Calculated properties

Task: estimate the r2SCAN meta-GGA result for a (100) slab of Fe₃S (space group I-4, no. 82) (top layer Fe, then S, Fe, Fe and Fe).
Answer: site-projected magnetic moment of the outermost Fe atoms 2.95 Bohr magnetons